{"formula": "Fe5 Ni2 Pt3", "sg": "P4/mmm, #123", "case": "-4.5% biaxial strain parallel to (100), zero out-of-plane strain", "xc": "DFT-PBEsol", "remark": "doubtful", "energy relative to the unstrained cell [meV/atom]": 98.71}
{"formula": "Mg4 O7 Zn3", "sg": "R-3m, #166", "case": "R-3m-type order, 43% pairs of dissimilar atoms", "xc": "rigid-ion Morse (force field)", "shear modulus (Hill average) [GPa]": 105.8, "Young's modulus (Hill average) [GPa]": 264.8, "energy relative to the R3m order [meV/atom]": -0.135, "Poisson's ratio (Hill average)": 0.251, "longitudinal speed of sound in a polycrystal [km/s]": 7.856, "transverse speed of sound in a polycrystal [km/s]": 4.529}
{"formula": "ZrBr4", "sg": "P2/c", "case": "-1.5% biaxial strain in the (001) plane", "xc": "DFT (LDA)", "energy relative to the unstrained cell [meV/atom]": 1.521, "mean in-plane stress, positive in tension [GPa]": -0.596}
{"formula": "hexagonal Y2O3", "sg": "P-3m1, #164", "xc": "DFT-PBEsol", "calculated smallest direct gap [eV]": 4.532, "lab value": "Y2O3 (Ia-3): band gap 5.6 eV (approximate)"}
{"formula": "Ni1 O1", "case": "isolated sheet, cell parameters taken from SnO", "xc": "DFT (LDA)", "magnetic moment [μB per atom]": 0.1}
{"formula": "In1 N4 Sc2 Y1", "sg": "P4mm, #99", "case": "(001)-plane biaxial strain: -1.5%", "xc": "DFT-r2SCAN", "remark": "without LO-TO splitting", "highest zone-center phonon [cm⁻¹]": 608}
{"formula": "ordered Mg0.5Hg0.5Se0.5Te0.5", "sg": "R3m, #160", "case": "[1-100] axis strained uniaxially by -3%", "xc": "DFT-PBEsol", "remark": "without LO-TO splitting", "highest zone-center phonon [cm⁻¹]": 255}
{"formula": "Hf2 Nb1 O8 Ti1", "sg": "P-42m, #111", "case": "[001] axis strained uniaxially by -1.6%", "xc": "DFT-PBE", "mean transverse strain [%]": 0.432}
{"formula": "body-centered cubic Ru", "xc": "DFT-PBE", "density [g/cm³]": 11.82, "mean distance to the nearest neighbour [Å]": 2.642, "lattice constant a [Å]": 3.051, "mean distance from the Ru site to its 8 nearest neighbours [Å]": 2.642, "lab value": "Ru (hexagonal close packed, P63/mmc): density 12.2 g/cm³"}
{"formula": "Hf1 Pt5", "sg": "F-43m, #216", "xc": "DFT-PBE", "density of states within about 0.2 eV of the Fermi level [states/eV per atom]": 0.556}
{"formula": "Bi2 Te3", "case": "isolated sheet", "xc": "rSCAN", "calculated band gap [eV]": 1.2}
{"formula": "Cu2 Ga1 O4 Sc1", "sg": "P2/m, #10", "case": "cell parameters taken from ScCu2InO4", "xc": "DFT-r2SCAN", "calculated smallest direct gap [eV]": 1.325}